## Au7Zn in Fm-3m, Ga substituting for Zn, 1 in 4
HSE06 results
remark: doubtful: it includes the strain energy of another functional's geometry
substitution energy E$_{sub}$: 0.24 eV

## Rh$_2$Pt in I4/mmm, (100) slab, 8.1 Å thick layer
r2SCAN+SOC results
work function: 4.83 eV

## ZrSn$_2$S$_5$Se in Cm
PET-OMat-S+D3(BJ) (machine-learned potential) results
remark: without LO-TO splitting
maximum zone-center phonon frequency (no LO-TO splitting): 329 cm^-1

## Zr$_2$Ti$_2$SeS$_7$ in Cm
rev-vdW-DF2 results
calculated bandgap: 0.17 eV

## BaMgBiH in P4/nmm, (100) slab, 7.1 Å thick layer
HISS results
calculated bandgap: 1.25 eV

## KScSe2 in R-3m
HSE06 results
volume per atom: 26.2 Å³/atom

## In$_2$GaTe$_2$Se in Imm2
r2SCAN results
formation energy from the elements: -0.37 eV atom⁻¹

## BaLaPd$_2$P$_2$ in P$\bar{3}$m1, (11$\bar{2}$0) slab, 10.5 Å thick layer
PBEsol results
work function: 3.50 eV

## TaSn$_3$S$_4$Se$_4$ in Pm
HSE06+D3(BJ) results
density of electronic states g(E) within roughly 0.4 eV on either side of the Fermi level: 0.197 states/eV per atom

## TiMo$_2$Al$_8$ in Cm, Cr-for-Mo substitution (next to 12 Al), on 1 of 10 sublattice sites
PBEsol results
substitution energy E$_{sub}$: 0.90 eV

## LiO$_8$ in P$\bar{1}$, Na-for-Li substitution, on 1 of 4 sublattice sites
r2SCAN+D3(BJ) results
substitution energy E$_{sub}$: 0.26 eV

## gamma-vanadium dihydride, neutral interstitial O, 24-atom host supercell, V-rich regime
r2SCAN results
remark: doubtful
E$_{form}$: -1.88 eV

## Mg$_2$CdZnO$_4$ in Cm
PBEsol results
formation energy from the elements: -1.93 eV atom⁻¹

## MgTiTa$_2$O$_8$ in C2, Bi-for-Ti substitution, on 1 of 4 sublattice sites
PBEsol results
net spin magnetic moment per cell: 1 Bohr magnetons
maximum local spin moment: 0.150 Bohr magnetons

## dicobalt silicide (Co$_2$Si) in Pnma
LDA results
net magnetization: 0.12 μ_B/atom

## Co2FeAl in Fm-3m, W substituting for Al, 1 in 8
PBEsol results
density of electronic states g(E) within roughly 0.4 eV on either side of the Fermi level: 0.687 states/eV per atom
spin polarization near the Fermi level: -37.90 %
net spin magnetic moment per cell: 40.83 Bohr magnetons
maximum local spin moment: 2.738 Bohr magnetons